Computed values

## orthorhombic W2TiMoSe8 in Pmm2
optB88-vdW results
remark: doubtful: the average over energy may be far from the value at the Fermi level itself, and can even change the other way
density of states within about 0.4 eV of the Fermi level: 0.339 states/eV per atom

## isoferroplatinum (FePt3), Mg incorporated on the Fe sublattice (Mg_Fe), substituted fraction x = 1/8
DFT (r2SCAN) results
remark: not the ground state
density of states within about 0.4 eV of the Fermi level: 0.724 states/eV per atom
spin polarisation near the Fermi level: -21.11 %
net spin moment of the cell: 33.16 μB
largest spin moment on one atom: 3.583 μB

## cubic ScIrBi in F-43m, neutral Ir vacancy defect (v_Ir), 24-site supercell
DFT (r2SCAN) results
density of states within about 0.4 eV of the Fermi level: 0.737 states/eV per atom

## TiNbMo2Al12 in I4/mmm, neutral Nb-on-Al antisite (next to 8 Al, 2 Mo, 1 Nb and 1 Ti), 32-atom cell
DFT (r2SCAN) results
density of states within about 0.4 eV of the Fermi level: 0.355 states/eV per atom

## orthorhombic CaCu2GaGe in Imm2
hybrid DFT (HSE06) results
density of states within about 0.4 eV of the Fermi level: 0.294 states/eV per atom

## monoclinic Ga3B5N4As4 in Cm, neutral Ga antisite on the As site (Ga_As) (site 3 of 4), 32-site supercell
DFT (PBEsol) results
density of states within about 0.4 eV of the Fermi level: 0.152 states/eV per atom

## monoclinic ScNi5Ga7 in C2, neutral Ni vacancy defect (v_Ni) (next to 6 Ga and 4 Ni), 26-site supercell
DFT (LDA) results
remark: doubtful: the average over energy may be far from the value at the Fermi level itself, and can even change the other way
density of states within about 0.4 eV of the Fermi level: 0.525 states/eV per atom

## L12 TiRh3, Ga incorporated on the Ti sublattice (Ga_Ti), substituted fraction x = 1/8
DFT (PBEsol) results
density of states within about 0.4 eV of the Fermi level: 0.880 states/eV per atom

## cubic neptunium monosulfide in Pm-3m, neutral Np vacancy defect (v_Np), 32-site supercell
N12 results
density of states within about 0.4 eV of the Fermi level: 2.311 states/eV per atom
spin polarisation near the Fermi level: 85.42 %
net spin moment of the cell: 67.72 μB
largest spin moment on one atom: 4.239 μB

## monoclinic TiV4Cr in C2/m, neutral interstitial C (C_i), 24-site supercell
mTASK results
density of states within about 0.4 eV of the Fermi level: 1.170 states/eV per atom

## tetragonal Ti2NiAl in I4/mmm, neutral Al antisite on the Ni site (Al_Ni), 32-site supercell
HISS results
density of states within about 0.4 eV of the Fermi level: 0.604 states/eV per atom

## tetragonal EuFe4Al8 in I4/mmm, neutral Al vacancy defect (v_Al) (10-fold site), 26-site supercell
DFT (PBEsol) results
density of states within about 0.4 eV of the Fermi level: 1.110 states/eV per atom
spin polarisation near the Fermi level: 23.27 %
net spin moment of the cell: 24.69 μB
largest spin moment on one atom: 6.536 μB

## tetragonal LaTa2Ir2 in I4/mmm, Mn incorporated on the Ir sublattice (Mn_Ir), substituted fraction x = 1/10
r²SCAN+rVV10+SOC results
density of states within about 0.4 eV of the Fermi level: 0.604 states/eV per atom

## triclinic Pt4SSe4Te3 in P1
r²SCAN+rVV10 results
density of states within about 0.4 eV of the Fermi level: 0.302 states/eV per atom

## BaCaGa in P4/nmm
DFT (r2SCAN) results
density of states within about 0.4 eV of the Fermi level: 1.262 states/eV per atom

## tetragonal HfRhCoIn in I-4m2, Cu incorporated on the Co sublattice (Cu_Co), substituted fraction x = 1/8
DFT (PBEsol) results
density of states within about 0.4 eV of the Fermi level: 0.557 states/eV per atom
spin polarisation near the Fermi level: 3.01 %
net spin moment of the cell: 2.006 μB
largest spin moment on one atom: 1.044 μB